Si2SeS (C2) / r²SCAN / calculated bandgap: 0.16 eV
Rb2ZnAsH (P21/m, monoclinic) / DFT-LDA / calculated bandgap: 1.31 eV
PoSbBr (P3m1), sheet, 2 layers / HSE06+D3(BJ) (remark: doubtful) / calculated bandgap: 0.44 eV
Y2Pt4InAl (P-3m1, trigonal), (10-10) surface plane, 7.7 Å thin film / r2SCAN+SOC / calculated bandgap: 0.00 eV
RhPdNiAl (F-43m, cubic) / r²SCAN / calculated bandgap: 0.00 eV
WMo2Cr (P4mm, tetragonal), (110) surface plane, 4.3 Å thin film / HSE / calculated bandgap: 0.00 eV
Hf2ZrSe6 (C2/m, monoclinic), nanosheet, 2-layer stack / HSE06@PBE / calculated bandgap: 1.31 eV
Ti6BP2 (P-62m), (10-10) surface, 11.3 Å film / GGA-PBEsol / calculated bandgap: 0.00 eV
AgCu5 (P4/mmm, tetragonal), (110) surface plane, 3.7 Å thin film / HSE / calculated bandgap: 0.00 eV
GaAl4N5 (I-4, tetragonal), (100) surface plane, 7.0 Å thin film / TASK / calculated bandgap: 1.54 eV
Ba3SrBi2S (Immm, orthorhombic) / HSE / calculated bandgap: 1.01 eV
Gd2CCl (R-3m, rhombohedral), (11-20) surface plane, 7.3 Å thin film / HSE / calculated bandgap: 0.00 eV